Simulation summary

An O atom (bonded to 4 Zn; 3.12 Å from the defect) at interstitial H (charge -1; as a hydroxyl; nearest metals Zn at 2.5 Å, Zn at 2.6 Å, Zn at 2.7 Å, Zn at 2.8 Å and Zn at 2.9 Å) in Ga-Zn-O in the amorphous phase (Ga:Zn at. ratio 1:5) was studied in r2SCAN (remark: such values missed their lab check; a learned potential made the glass; metals trap two of the electrons, and in HSE06 such forms are almost never as stable as charge +1; includes a lasting rearrangement of the glass), where its ¹⁷O NMR quadrupolar coupling parameter C_Q equals 2.03 MHz and its electric field gradient asymmetry parameter equals 0.72.

Within LAK on r2SCAN geometries, an In atom (bonded to 6 O at 2.14 to 2.41 Å) in amorphous mixed oxide of indium, gallium and zinc in the atomic proportions 2:1:1 (no defects, quench #8) (remark: such values missed their lab check, which had only other elements; a learned potential made the glass) is found to have a quadrupole coupling constant C_Q of ¹¹⁵In of 216 MHz.

Within LAK on r2SCAN geometries, an O atom (bonded to 3 In and 1 Ga; 3.57 Å from the defect) at an O vacancy holding one H (charge -1; as H on metal; the missing O was bonded to 1 In and 2 Zn; nearest metals Zn at 1.7 Å, Zn at 1.9 Å, In at 2.3 Å, Ga at 3.3 Å and Ga at 3.7 Å) in amorphous mixed oxide of indium, gallium and zinc in the atomic proportions 1:2:1 (remark: such values missed their lab check; a learned potential made the glass; metals trap two of the electrons, and in HSE06 such forms are almost never as stable as charge +1) is found to have a ¹⁷O NMR quadrupolar coupling parameter C_Q of 1.80 MHz.

Within RPBE on r2SCAN geometries, interstitial iron (Feᵢ) in hafnium diboride (HfB₂) (P6/mmm) (remark: not checked against measurements; may not be converged with the cell's size; a moment differs between the k-meshes; it pushes an atom of B off its site) is found to have a Fe defect formation energy (reference: elemental bulk Fe) of 7.26 eV.

polar orthorhombic (Pca21) HfO2 with Er on 6.25% of the cation sites and compensating vacancies on 1.56% of the O sites ((001) film at 0% biaxial strain, one quasi-random Hf30Er2O63 cell, uniform polarization reversal through the tetragonal structure) was studied in r2SCAN+rVV10 (remark: this method missed its lab check; the tetragonal structure is no minimum here, so the path may pass by others; real films switch at far lower fields), where its homogeneous-switching coercive field from the path's steepest slope, forward equals 14.9 MV/cm and its intrinsic coercive field from the maximum slope of the switching path, backward equals 13.4 MV/cm.

Within ωB97X-D3(BJ), the product complex of the gas-phase ligand exchange Ta((CH3)3CN)(N(CH3)2)3 + AlH(CH3)2 → TaH((CH3)3CN)(N(CH3)2)2 + Al(N(CH3)2)(CH3)2 (singlet) is found to have a ΔS(298 K, 1 bar) relative to separated reactants of -223.7 J/(mol K), a bond length d_N–Al of the additional bond between the two reacting species of 1.94 Å, a Mayer bond index of the additional N–Al bond joining the two reactants of 0.58 and a Hirshfeld charge of the first reactant fragment of 0.18 e.

the surface reaction SiCl₃CH₃_ads → CH₃_ads + SiCl₃_ads over Co(0001) was studied in r2SCAN+rVV10//rev-vdW-DF2 (remark: not checked against measurements), where its ΔE_r (each adsorbed species calculated separately) equals -0.81 eV.

An ordered monolayer of the phosphonic acid C8H19O3P (R-PO(OH)2 → RPO3H* + ½ H2, R = octyl) on bare Rh(111) was studied in rev-vdW-DF2 (remark: not checked against measurements; a small difference, which magnifies errors), where its energy change per molecule added on taking the packing density from 3.22 to 4.02 per nm² (negative if energy is released) equals -2.2 eV and its energy change per molecule added on taking the packing density from 4.02 to 4.60 per nm² (negative if energy is released) equals -1.9 eV.